non-spin-polarized r²SCAN+rVV10//rev-vdW-DF2 predicts that the reaction N(CH3)3* → CH3N(CH2)CH3* + H* on γ-TiAl(110) (remark: the same calculation in rev-vdW-DF2 missed its lab check; these minima needn't be the lowest) has a forward activation energy from the local minimum immediately preceding the transition state of 1.671 eV and a reverse barrier height measured from the first local minimum past the saddle point of 1.774 eV.
HSE06 ΔSCF on r²SCAN+rVV10 geometries predicts that an N atom (bonded to 2 H and C, and to Hf of the surface) of intact adsorbed (3-aminopropyl)triethoxysilane on hydroxylated (-111) surface of monoclinic HfO2 with 2.3 terminal and 2.3 bridging OH groups per nm² (surface coverage 0.76 nm⁻²) (remark: not checked against measurements; partly dissociated, with a bond stretched by over 18%; a bond of the surface opens) has a core-level N 1s binding-energy shift (relative to N bonded to 2 H and C in gaseous APTES) of 0.47 eV.
harmonic transition-state theory on r²SCAN+rVV10//rev-vdW-DF2 gives the reaction AlBrCl* → AlCl* + Br* on Al-terminated Al3Ti(110) (remark: the same calculation in rev-vdW-DF2 missed its lab check on barriers) a log10(k_f/s⁻¹) at 200 °C of 9.2, a log10(k_f/s⁻¹) at 300 °C of 9.8, a log10(k_f/s⁻¹) at 400 °C of 10.3 and a log10 of the reverse rate constant in s⁻¹ at 300 °C, per site at unit coverages of 12.1.
ωB97M-V without VV10//ωB97X-D3(BJ) predicts that gaseous IrMe(CO)2 (name: dicarbonyl(methyl)iridium) has a magnitude of the dipole moment of 1.78 D.